{"formula": "NiGa", "sg": "P213", "case": "(201) surface, no spin", "xc": "GGA-PBEsol", "work function [eV]": 4.7}
{"formula": "SrPtH3", "sg": "Pm-3m, cubic", "case": "(211)-oriented surface", "xc": "r²SCAN", "work function [eV]": 2.9}